DFT results

## clean Si(100)-p(2×2) with buckled dimers, band of the antisymmetric C-H stretch of CH2 bonded to C and N (the lower in wavenumber of 2 such; one mode per cell) at the reacting site after the step Hf(NEtMe)4 → Hf(NEtMe)3* + NEtMe*, 1.2 nm² cell
PBEsol results
remark: not checked against measurements; the product may have lower forms; rough, from few k-points
infrared intensity per cell, sum of the two in-plane polarizations: 9.0 km/mol

## fluorine incorporated in place of oxygen in a low-density amorphous InGaZnO4 network (mass density 5.24 g/cm³), at an O site originally bonded to Ga at 1.82 Å, Ga at 1.89 Å, Zn at 2.03 Å, Fermi level at the conduction band minimum, against ½F2 and ½O2
HSE06 (relaxed in HSE06) results
remark: a learned potential made the glass; not checked against measurements; one site in one model; includes a lasting rearrangement of the glass
formation energy at charge -1: 0.23 eV